DFT results

- ordered Cd0.5Hg0.5Se (space group P-4m2): B3LYP calculated smallest direct gap 0.792 eV